First-principles data

With DFT-r2SCAN, we obtain for Sc2Zr4Ga3N3 (C2/c) an avg. Bader vol. (Sc) of 10.5 Å³, an avg. Bader vol. (Zr) of 14.3 Å³, an avg. Bader vol. (Ga) of 25.0 Å³ and an avg. Bader vol. (N) of 13.0 Å³.

Calculations on Ce3EuO4Br4 (P4mm) with r2SCAN+rVV10 yield a minimum cerium–oxygen bond distance d_min of 2.28 Å, a minimum europium–oxygen bond distance d_min of 2.39 Å, a minimum cerium–bromine bond distance d_min of 3.21 Å and a minimum europium–bromine bond distance d_min of 3.21 Å.